Zr lattice sites left vacant at random in zirconium nitride (Fm-3m, cubic) (12.0 per 100 lattice sites, or 24% of the Zr sites) was studied in DFT (PBEsol), where its typical nearest-neighbor distance d(Zr–Zr) equals 3.13 Å, its typical shortest Zr–N distance for each Zr atom equals 2.08 Å and its typical nearest-neighbor distance d(N–N) equals 2.96 Å.
Within DFT (PBEsol), interstitial O at the coincidence interface of RuAl(110) with Ta-terminated WC-type TaN(0001) (one solute atom per 1.51 nm², matched at 6:10 surface cells, rotated by 24.7°, TaN strained by 1.6% and -0.5%) (remark: the same calculation in r2SCAN missed its lab check; an idealized interface, with no sites tried inside the TaN; the conductor would break within itself first) is found to have a Rice-Wang strengthening energy per solute atom (positive = strengthening, negative = embrittling), solute remaining on the RuAl surface of -0.57 eV.
A Ru_Zn center in wurtzite zinc oxide (P6_3mc, hexagonal) (charge +3, spin 1/2, about Cs symmetry, nucleus: O with 1 Ru at 1.77 Å and 2 Zn at 2.17 Å, 1.77 Å from the atom with the most spin) was studied in hybrid DFT (HSE06), where its a_iso(¹⁷O) equals -12.9 MHz, its electron–nuclear dipolar coupling constant T for ¹⁷O (A∥ = A_iso + 2T) equals -27.7 MHz, its site spin magnetisation (Voronoi-cell integration) equals 0.153 electrons, its atomic s spin population ρ_s (PAW sphere) equals 0.002 electrons and its N_p↑ − N_p↓ in the atom's PAW sphere equals 0.121 electrons.
A metal with a share of the trapped electrons at interstitial H (charge -1; with two electrons trapped on metals) in amorphous InGaZnO4 of low density (5.24 g/cm³) was studied in HSE06 on r2SCAN geometries (remark: such values missed their lab check; a learned potential made the glass; some sites may ionize in a larger cell; most sites include a lasting rearrangement of the glass; most sites are probably less stable than at charge +1), where its site-averaged magnitude of the ⁶⁷Zn NMR quadrupolar coupling C_Q (4 such Zn sites) equals 24.1 MHz, its minimum absolute nuclear quadrupole coupling constant C_Q of zinc-67 among 4 sites where that atom is zinc equals 11.0 MHz, its highest absolute value of C_Q(⁶⁷Zn) across 4 Zn-occupied sites equals 42.3 MHz and its site-to-site variation in the absolute ⁶⁷Zn quadrupole coupling constant C_Q (1σ, 4 zinc sites) equals 13.1 MHz.